Simulation summary

r2SCAN predicts that the (110) face of CaInAlS₄ (Cmcm) (InAl-terminated, with S beneath, from the bulk band edges) has an electron affinity of 4.5 eV.
r2SCAN predicts that the (001) surface of Ge5Si11 (Cm) (ending in half a plane of Ge over Si, from the bulk band edges) has an electron affinity of 4.1 eV.
HSE06 predicts that the (101̄0) face of Na₂ThF₆ (P321) (F-terminated, with Na beneath, from the bulk band edges) has an electron affinity of 0.3 eV.
r2SCAN gives the (110) surface of CsBC3BrF9 (P213) (ending in F (out of CF) over half a plane of F, half a plane of F, half a plane of F, F, C (out of CF) and C, from the bulk band edges) an electron affinity of 1.3 eV.
r²SCAN+rVV10 gives the (101̄2) face of K₆Na₃AlSb₄ (P6₃/mmc) (terminated by half a plane of K, with Sb beneath, from the bulk band edges) an electron affinity of 1.7 eV.
r2SCAN gives the (112) face of AgCuHgSiS₄ (I4̄) (S-terminated, with 2 S beneath, from the bulk band edges) an electron affinity of 5.1 eV.
HSE06 gives the (001) face of beryllium selenide (BeSe) (P4₂/mnm) (BeSe-terminated, with BeSe beneath, from the bulk band edges) an electron affinity of 2.6 eV.
HSE06 gives the (022̄1) face of Sr₃EuRhO₆ (R3̄c) (O-terminated, with SrEuO (out of SrEuO₂) and O beneath, from the bulk band edges) an electron affinity of 1.8 eV.